| Formula | Symmetry | Method | Computed bandgap [eV] |
|---|---|---|---|
| Na3InI2Cl4 | P-1 | TASK | 3.37 |